Simulation summary

With r2SCAN meta-GGA, we obtain for the calcium palladium boride CaPd₂B (P6₂22) a free-carrier plasma frequency of 3.39 eV, a square root of the mean-square Fermi velocity of 3.80 ×10⁵ m/s, a ρ·λ of 17.3 ×10⁻¹⁶ Ω m², a lowest plasma frequency ωp of 2.99 eV, a maximum plasma energy ħω_p of 4.08 eV and a ρ0λ along the best axis of 13.0 ×10⁻¹⁶ Ω m².